Calculated properties

* gaseous NiF(dmap), name: (1-dimethylamino-2-propoxo)fluoronickel: G0W0@ωB97X-D3(BJ)//ωB97X-D3(BJ) (remark: not checked against measurements) binding energy of occupied level 1 (counted from the highest, with levels of like energy grouped) 9.1 eV, binding energy of occupied level 2 (counted from the highest, with levels of like energy grouped) 9.6 eV, binding energy of occupied level 3 (counted from the highest, with levels of like energy grouped) 9.7 eV, binding energy of occupied level 4 (counted from the highest, with levels of like energy grouped) 9.7 eV, binding energy of occupied level 5 (counted from the highest, with levels of like energy grouped) 10.4 eV, binding energy of occupied level 6 (counted from the highest, with levels of like energy grouped) 10.4 eV
* amorphous multicomponent oxide with In, Ga and Zn cations in a mole ratio of 1:1:4, O atom (bonded to 1 In, 1 Ga and 2 Zn; to 1 In, 1 Ga and 1 Zn without the defect; 2.86 Å from the defect) at interstitial H (charge -1; as H on metal; nearest metals In at 1.8 Å, In at 2.1 Å, Zn at 2.2 Å, Zn at 2.4 Å and Zn at 3.2 Å): r2SCAN (remark: not checked against measurements; a learned potential made the glass; usually not the lowest form at this charge; without the cell's charged background, about 0.2 eV higher per unit of positive charge; with the core hole its sign may differ) initial-state O 1s binding-energy shift (relative to its element's mean in the defect-free film) -0.31 eV, initial-state O 1s binding-energy shift (relative to the same atom without the defect) -0.18 eV
* gaseous Y(NH2)(OiPr)2, name: amidodiisopropoxoyttrium: ωB97M-V//ωB97X-D3(BJ) (remark: not checked against measurements) vertical ionization energy 8.69 eV, adiabatic ionization energy 7.94 eV, vertical electron affinity 0.05 eV, adiabatic electron affinity 0.30 eV, anion vertical detachment energy 0.50 eV
* bare (0001)-oriented cobalt surface, ordered monolayer of the sulfonic acid C6H6O3S (R-SO3H → RSO3* + ½ H2, R = phenyl), coverage 3.17 molecules nm⁻², 1 per surface cell: rev-vdW-DF2 mean number of bonds to the surface 2 per molecule, mean bond length from the molecule's O to the surface's Co 1.99 Å
* Si(001)-2×1 with H termination, reaction GeH3SiH3(g) + H* → GeH3* + SiH4(g) (exchange with a surface group; the molecule's Ge atom gives one of its own H atoms to the leaving group, and takes the surface's) at a surface Ge atom next to Si, 2.36 nm² supercell: transition-state theory on r²SCAN+rVV10 (remark: not checked against measurements) log10 of the rate constant of crossing the barrier in s⁻¹ (from the adsorbed state, 800 °C) 6.6
* amorphous In-Ga mixed oxide with a molar In-to-Ga ratio of 1:1, Ga atom (bonded to 4 O; 3.89 Å from the defect) at an O vacancy holding two H (charge +2; as one H on metal and a hydroxyl; the missing O was bonded to 3 In and 1 Ga; nearest metals In at 2.0 Å, In at 2.2 Å, Ga at 2.4 Å, In at 2.8 Å and In at 3.8 Å): LAK on r²SCAN geometries (remark: such values missed their lab check; a learned potential made the glass) quadrupole coupling C_Q of ⁷¹Ga -27.5 MHz
* CuAu-type In₀.₅Ga₀.₅As, (Be_{Ga}–V_{As}) defect complex, alloy with ordered site occupancies, energetically preferred defect structure taken separately for each charge: DD-r²SCAN (remark: not checked against measurements) lowest principal value of the elastic dipole (positive if it expands the crystal) (charge +2, Fermi level at the valence band top) 1.3 eV, middle principal value of the elastic dipole (positive if it expands the crystal) (charge +2, Fermi level at the valence band top) 2.8 eV, highest principal value of the elastic dipole (positive if it expands the crystal) (charge +2, Fermi level at the valence band top) 11.0 eV
* cubic zinc-blende AlN with 2.08% of the cations substituted by Li and 4.17% by Ti, fully relaxed Al₄₅Ti₂LiN₄₈ supercell, one special quasi-random structure: HSE06 on r²SCAN+rVV10 geometries (remark: this method missed its lab check) calculated band gap (counting any defect levels) 2.71 eV
* zinc-blende AlAs (space group F4̄3m, cubic), (C_{As}–Te_{As}) defect complex, lowest-energy structure taken separately for each charge: r2SCAN (remark: not checked against measurements) relaxation volume (charge 0) -18.0 Å³, slope of the formation energy with tensile biaxial strain in the (001) plane (charge 0, minimum over orientations) 80 meV/%, slope of the formation energy with tensile biaxial strain in the (001) plane (charge 0, maximum over orientations) 94 meV/%, slope of the formation energy with tensile strain under uniaxial stress along [110] (charge 0, minimum over orientations) 32 meV/%, slope of the formation energy with tensile strain under uniaxial stress along [110] (charge 0, maximum over orientations) 47 meV/%
* bilayer of GaSe-type Ga2SSe (Se-Ga-Ga-S from the bottom) on HfS2 in AbC CaaC stacking, stacking written from the bottom layer up, anion sites capitalized, lattice mismatch fully accommodated by strain: rev-vdW-DF2 (remark: not checked against measurements; sensitive to the choice of valence shells) energy relative to AbC AbbA stacking 67.45 meV per unit cell, interlayer spacing between the facing atomic planes 3.649 Å
* rupture of the Si-N bond of Si(NHSiH₃)₃-NH₂ (cluster model of silicon nitride) in aqueous solution by the anion HO₂⁻ with its O-O bond kept, with 3 extra explicit water molecules and 1 M etchant, via an associative route: ωB97M-V/SMD//B3LYP-D4 (remark: this method missed its lab check; ωB97M-V's Si-N barriers are far below those from measured etch rates) gas-phase electronic part of the Gibbs energy barrier at 25 °C -103.3 kJ/mol, zero-point part of the Gibbs energy barrier at 25 °C 9.7 kJ/mol, thermal enthalpy part of the Gibbs energy barrier at 25 °C -5.7 kJ/mol, entropic (-TΔS) part of the Gibbs energy barrier at 25 °C 67.6 kJ/mol
* atomic N adsorbed on AlN(0001), with three F for every four top Al atoms, coverage of 1.00 nm⁻²: r²SCAN+rVV10 (remark: the slab has an unscreened polarization field; a bond of the surface opens) deformation energy of the surface 2.05 eV, interaction energy of the deformed adsorbate and surface -4.56 eV, nonlocal dispersion term of the adsorption energy -0.12 eV, zero-point energy change on adsorption 0.11 eV, highest harmonic wavenumber of the adsorbate 1017 cm-1